At the r2SCAN+rVV10 level, the reaction Ga-O + HCl → Ga-Cl + H-O of one molecule with one Ga-O bond in amorphous phase of Ga2O3 (attack at Ga 4-fold coordinated by O, leaving O 2-fold coordinated by Ga with a 103° bond angle, one 1.79 Å bond chosen for low TS and product energies) (remark: this method missed its lab check on reaction energies; a learned potential made the glass; other bonds change too; the search is unsure in glasses with a metal; the molecule falls apart with no barrier; the attacked bond doesn't fully break) shows a reaction energy (from the free gas and the empty glass, negative if favourable) of -1.69 eV. At the HSE06 on r2SCAN geometries level, an O atom (neighbours In at 2.14 Å (which has 5 O), In at 2.15 Å (3 O), Zn at 2.19 Å (5 O), In at 2.34 Å (6 O); 3.02 Å from the defect) at an O vacancy holding one H (charge 0; as H on metal; the missing O was bonded to 4 In; nearest metals In at 1.8 Å, In at 2.4 Å, In at 2.7 Å, In at 2.7 Å and Zn at 3.4 Å) in amorphous InZnO_x (In/Zn = 5/1) (remark: not checked against measurements; a learned potential made the glass; it may ionize in a larger cell; this form is never the stable one in HSE06) shows an isotropic ¹⁷O hyperfine coupling of -35.3 MHz, a principal ¹⁷O hyperfine value (smallest in size) of -26.7 MHz, a principal ¹⁷O hyperfine value (middle in size) of -27.0 MHz and a principal ¹⁷O hyperfine value (largest in size) of -52.3 MHz. At the DFT (r2SCAN) level, a La_Ti center in titanium mononitride (Fm-3m) (remark: not checked against measurements) shows a solution energy (against bulk La and bulk Ti) of 5.00 eV. At the DFT (LDA) level, Gd-doped polar orthorhombic HfO2 (Pca2₁) with Gd on 6.25% of cation sites and charge-compensating vacancies on 1.56% of O sites (in-plane cell vectors of the polar phase's (001) plane scaled by -3% biaxial strain, own orientation of lowest energy, one special quasi-random Hf30Gd2O63 cell) (remark: not checked against measurements) shows an energy relative to the polar Pca21 film of -62.7 meV per formula unit. At the harmonic transition-state theory on r2SCAN+rVV10//rev-vdW-DF2 level, the reaction CO2* → CO* + O* on Ru/Si-terminated CsCl-type RuSi(110) precovered with 6.2 CO per nm² (slab cell with a surface area of 0.97 nm²) (remark: the same calculation in rev-vdW-DF2 missed its lab check on clean surfaces' barriers; any barrier to entering the layer is left out) shows a log10 of the reaction probability per collision from the gas (300 °C, if the layer doesn't block it) of -1.5. At the HISS level, an O vacancy near the interface of amorphous SiO2 on amorphous InGaZnO4 (model 2) (1.2 Å into the amorphous InGaZnO4 from interface 1) (remark: one site in one model; one charge is only metastable; the defect moves or rebonds away from this site; a lower state of another sort isn't counted; an unsure charge correction; a lower structure may be missing; the same calculation in HSE06 missed its lab check) shows a transition level above valence band of amorphous InGaZnO4 (+2/+1) of 5.43 eV. According to r2SCAN+rVV10, the etch step (*Si)SiH3 + *Si-H → *Si-*Si + SiH4(g) (SiH4 leaving, with a neighbour's H; once the site has reacted with 2 H2) on H-terminated Si(110) (one H per surface Si atom) (A_cell = 1.25 nm²) (remark: may include the relief of strain in an etched pit) has a change in the cell's outward dipole (after the step, with any gaseous product gone, from the surface before the step) of 0.02 e Å. According to harmonic transition-state theory on rev-vdW-DF2, the reaction chd* → cyclo[CH2CHCHCHCHCH]* + H* on Rh(111) precovered with 1.3 hfac per nm² (1.57 nm² cell, chd: 1,3-cyclohexadiene, hfac: hexafluoroacetylacetonate) (remark: this method missed its lab check on clean surfaces' barriers; any barrier to entering the layer is left out; may be too fast, as any rise to the separated fragments isn't counted) has a log10 of the reaction probability per collision from the gas (300 °C, if the layer doesn't block it) of 0.0. According to transition-state theory on HSE06-D3(BJ)//r2SCAN+rVV10 with a ωB97M-V cluster correction, the etch step (*O)2SiF2 + HF(g) + H2O(g) → (*O)SiF3 + *OH + H2O(g) (HF breaking the Si-O back bond, with H2O as the proton's relay; once the site has reacted with 1 HF) on amorphous SiO2 surface bearing 1.4 free OH groups per square nanometer (site: Si, initial bonds: F 1.58 Å, F 1.58 Å, O 1.59 Å, O 1.61 Å, bond broken: 1.61 Å, cell area: 1.45 nm²) (remark: r2SCAN+rVV10 missed its lab check on barriers; one patch of a glass that a learned potential made; one site of one small amorphous model; the surface is metastable, as it has a lower form) has a log10 of the rate constant of crossing the barrier in s⁻¹ (from the adsorbed state, 25 °C) of -6.9, a log10 of the rate constant of crossing the barrier in s⁻¹ (from the adsorbed state, 250 °C) of 0.7 and a log10 of the rate constant of crossing the barrier in s⁻¹ (from the adsorbed state, 600 °C) of 4.8. According to ωB97M-V without VV10//ωB97X-D3(BJ), gaseous MgCp(SiMe3) (name: (cyclopentadienyl)(trimethylsilyl)magnesium) (remark: not checked against measurements) has a mean static electronic polarizability of 22.4 Å³. According to HSE06 on r2SCAN geometries, an In atom (bonded to 4 O; to 5 O without the defect; 2.21 Å from the defect) at an O vacancy (charge 0; the missing O was bonded to 3 In; nearest metals In at 1.4 Å, In at 2.1 Å, In at 2.2 Å, Ga at 3.1 Å and Zn at 3.3 Å) in amorphous InGaZnO_x (In/Ga/Zn molar ratio 2/3/1) (remark: such values missed their lab check, which had only other elements; a learned potential made the glass) has a quadrupole coupling C_Q of ¹¹⁵In of 129 MHz. According to r2SCAN molecular dynamics, one impact of a neutral 50 eV Ar atom on β-Si3N4(0001) slab with 6.0 Si–H groups and 6.0 NH groups per nm² (normally incident, aimed 0.10 Å from H at height 0.6 Å and 0.53 Å from N at depth 0.2 Å, substrate temperature 0 K, depths relative to the highest substrate atom, negative above it) (remark: one trajectory, not a mean) has a kinetic energy of the projectile (at 24.1 fs) of 16.27 eV, a kinetic energy of the projectile (at 31.8 fs) of 11.55 eV, a kinetic energy of the projectile (at 97.2 fs) of 1.68 eV, a kinetic energy of the projectile (at 151.9 fs) of 2.70 eV, a kinetic energy of the projectile (at 185.1 fs) of 2.97 eV and a kinetic energy of the projectile (at 232.1 fs) of 3.31 eV. According to DFT (PBEsol), the band of the antisymmetric C-H stretch of CH3 bonded to Al (2 modes per cell) at the reacting site after the step O-H* + AlMe3 → O-AlMe2* + CH4 on hydroxylated monoclinic HfO2(-111) with terminal and bridging OH densities of 2.3 and 2.3 nm⁻² respectively (1.3 nm² per periodic cell) (remark: such values missed their lab check in r2SCAN+rVV10; the product may have lower forms) has a harmonic wavenumber (intensity-weighted mean) of 3018 cm-1. According to DFT (r2SCAN), C interstitial near the interface of SiO2 on both c-plane faces of 4H-SiC (model no. 3) (0.6 Å into the amorphous SiO2 from interface 2, the C face, (000-1), of 4H-SiC against SiO2, bonded to 1 C + 1 O at charge +2, bonded to 1 C + 1 H + 1 O + 1 Si at charge -2, Fermi level at the VBM of 4H-SiC, against graphite) (remark: one site in one model; includes a wider rearrangement of the stack; a charge may be bound only by the small cell; not checked against measurements) has a formation energy (charge -1) of 4.93 eV. According to DFT (r2SCAN), an O vacancy near the o-Hf0.5Zr0.5O2(100)/a-SiO2 interface (5.0 Å into the amorphous SiO2 from interface 1, total charge 0, reaction: Si-Si + HF → Si-F + H-Si) (remark: one path at one site in one model; may include a change elsewhere in the stack; not checked against measurements) has an energy of the initial state relative to the neutral site alone and HF in the gas of -0.42 eV, an energy of the transition state relative to the neutral site alone and HF in the gas of 0.84 eV and an energy of the final state relative to the neutral site alone and HF in the gas of -2.23 eV. At the r2SCAN+rVV10//rev-vdW-DF2 level, the reaction Ir(MeCp)(chd)(g) + 9/4 N2H4(g) → Ir(s) + C6H6(g) + 9/2 HCN(g) + 15/4 H2(g) + 3/2 CH4(g) (chd: 1,3-cyclohexadiene) (remark: this method missed its lab check, putting depositions too far uphill) shows an electronic reaction energy of 3.60 eV, a reaction free energy with each gas at 1 bar (200 °C) of -2.85 eV, a reaction free energy with each gas at 1 bar (300 °C) of -3.93 eV and a reaction free energy with each gas at 1 bar (400 °C) of -5.02 eV.